{"compound": "rutile magnesium fluoride", "space_group": "No. 136", "system": "As interstitial defect", "method": "r2SCAN with HSE06 band edges", "remark": "a lower state may be missing", "lowest value of q among the stable charge states [e]": -3}
{"compound": "gaseous TaCl4Br⁺", "system": "doublet, cation of: bromotetrachlorotantalum", "method": "ωB97X-D3(BJ)", "highest Cl Hirshfeld spin population": 0.32, "Hirshfeld ρ_s(Br)": 0.67}